Calculated properties

[r2SCAN meta-GGA] YScN2 [Cmmm], P substituting for N (site 4 of 4), 1 in 24: calculated largest gap near EF = 0.327 eV, calculated gap between the highest occupied and lowest unoccupied levels = 0.327 eV